Simulation summary

We ran DFT (r2SCAN) on AuNb2C in R-3m and found that its density is 10.93 g/cm³, its energy above the convex hull of competing phases is 8 meV/atom, its energy of cohesion is 6.44 eV/atom and its D(E_F) is 0.46 per eV per atom.

When ReNbAlO6 in Cmmm is calculated with DFT (r2SCAN), the density is 7.06 g/cm³, the energy above the convex hull of competing phases is 69 meV/atom and the energy of cohesion is 6.39 eV/atom.

When MoZr4C2N2 in I4/mmm is calculated with DFT (r2SCAN), the density is 7.16 g/cm³, the energy of cohesion is 7.15 eV/atom and the D(E_F) is 0.172 per eV per atom.

When Sn4Y15K3Se14 in P-1 is calculated with DFT (r2SCAN), the density is 5.15 g/cm³, the energy above the convex hull of competing phases is 7 meV/atom, the energy of cohesion is 4.93 eV/atom and the D(E_F) is 0.21 per eV per atom.

When Pd3Be2P in P4/mmm is calculated with DFT (PBEsol), the density is 7.58 g/cm³ and the D(E_F) is 0.26 per eV per atom.

We ran DFT (r2SCAN) on LaLuB2O6 in R-3 and found that its density is 5.71 g/cm³, its energy above the convex hull of competing phases is 30 meV/atom and its energy of cohesion is 7.08 eV/atom.

When Y3LiCs2Se6 in P321 is calculated with r2SCAN+rVV10, the density is 4.48 g/cm³, the energy above the convex hull of competing phases is 39 meV/atom and the energy of cohesion is 4.68 eV/atom.

We ran r2SCAN+U on CeBi8Fe7B16O48 in P-1 and found that its density is 5.88 g/cm³ and its D(E_F) is 0.135 per eV per atom.

We ran DFT (r2SCAN) on Ga2In2CuO7 in P6_3/mmc and found that its density is 6.42 g/cm³, its energy above the convex hull of competing phases is 156 meV/atom, its energy of cohesion is 4.47 eV/atom and its D(E_F) is 0.05 per eV per atom.

We ran DFT (PBEsol) on PbGa3CdNi4 in P4/nmm and found that its density is 9.77 g/cm³, its energy above the convex hull of competing phases is 82 meV/atom and its D(E_F) is 0.42 per eV per atom.

We ran r2SCAN+rVV10 on Si9C9F in P-3m1 and found that its density is 3.17 g/cm³, its energy above the convex hull of competing phases is 33 meV/atom and its energy of cohesion is 6.47 eV/atom.

When AlScO3 in R3c is calculated with DFT (r2SCAN), the density is 4.08 g/cm³, the energy above the convex hull of competing phases is 55 meV/atom and the energy of cohesion is 6.76 eV/atom. Measurements on AlScO3 (perovskite, Pnma) find a density of 4.28 g/cm³.

When Ta2KRbO6 in Fm-3m is calculated with DFT (r2SCAN), the density is 7.49 g/cm³, the energy above the convex hull of competing phases is 14 meV/atom and the energy of cohesion is 6.33 eV/atom.

When Co2Nd2SrSi3O12 in I4_1/acd is calculated with r2SCAN+U, the density is 5.39 g/cm³ and the energy above the convex hull of competing phases is 28 meV/atom.

We ran r2SCAN+rVV10 on In2Se in P-3m1 and found that its density is 6.41 g/cm³, its energy above the convex hull of competing phases is 49 meV/atom, its energy of cohesion is 3.05 eV/atom and its D(E_F) is 0.29 per eV per atom. As measured, In2Se (phase not stated) has a density of 6.17 g/cm³.

When Tc2Fe in I4/mmm is calculated with OFR2, the density is 10.46 g/cm³ and the D(E_F) is 0.90 per eV per atom.